CuAu-ordered AlInAs₂, (001) biaxial strain, ε = -1.2%
functional: DFT (PBE)
harmonic mean of the directional hole effective masses: 0.126 m_e
E_strain: 2.131 meV/atom
average in-plane stress (σ_xx + σ_yy)/2 (tensile > 0): -1.070 GPa

orthorhombic sodium lanthanum hafnium oxide (NaLaHf₂O₆) [Amm2, #38]
functional: DFT (PBEsol)
harmonic mean of the directional hole effective masses: 1.425 m_e

CuBiSCl2 [Cmcm]
functional: vdW-DF-cx
remark: doubtful
harmonic mean of the directional hole effective masses: 1.095 m_e

monoclinic NaLiTaNbO₆ [C2, #5]
functional: WC
harmonic mean of the directional hole effective masses: 2.008 m_e

PTaF8 [Cmmm]
functional: DFT (r2SCAN)
harmonic mean of the directional hole effective masses: 1.800 m_e

orthorhombic yttrium scandium indium nitride (YScIn₂N₄) [Fmmm, #69], under uniaxial strain of -1.5% in the [010] direction
functional: vdW-DF
harmonic mean of the directional hole effective masses: 0.538 m_e
E_strain: 1.779 meV/atom
uniaxial tensile stress (negative in compression): -2.900 GPa

orthorhombic gallium aluminum nitride (GaAlN₂) [Pmn2₁, #31], under uniaxial strain of -2.4% in the [100] direction
functional: DFT (PBE)
harmonic mean of the directional hole effective masses: 0.593 m_e
E_strain: 6.349 meV/atom
uniaxial tensile stress (negative in compression): -7.546 GPa

monoclinic HfSn₂GeO₈ [Cm, #8]
functional: vdW-DF2
remark: doubtful
harmonic mean of the directional hole effective masses: 6.668 m_e

monoclinic Cd₅HgSTe₅ [Cm, #8]
functional: DFT (PBE)
remark: doubtful: the gap is so narrow that the bands may be inverted
harmonic mean of the directional hole effective masses: 0.086 m_e

Ge2As2Te5 [P-3m1], +1.6% biaxial strain in the (0001) plane, other dimensions held
functional: rSCAN
remark: doubtful: the gap is so narrow that the bands may be inverted
harmonic mean of the directional hole effective masses: 0.137 m_e

clinopyroxene calcium magnesium metasilicate, (001) in-plane biaxial strain of +2%, no out-of-plane cell relaxation
functional: DFT-LDA
harmonic mean of the directional hole effective masses: 1.897 m_e
E_strain: 6.682 meV/atom
average in-plane stress (σ_xx + σ_yy)/2 (tensile > 0): 5.158 GPa

orthorhombic Pb₄HfZrSn₂O₁₂ [Amm2, #38], (100) biaxial strain, ε = -1%
functional: DFT (PBEsol)
harmonic mean of the directional hole effective masses: 0.652 m_e
E_strain: 2.538 meV/atom
average in-plane stress (σ_xx + σ_yy)/2 (tensile > 0): -2.972 GPa